PBE0 gives CaZn(CO3)2 (P-421m) an E_f of -1.92 eV per atom.
DFT (r2SCAN) predicts that Li2Au3 (P4132) has an E_f of -0.38 eV per atom.
HSE06+D3 predicts that ZnAlSbTe (R3m) has an E_f of -0.34 eV per atom.
DFT (r2SCAN) gives CeCu3Mn4O12 (Im-3) an E_f of -1.93 eV per atom.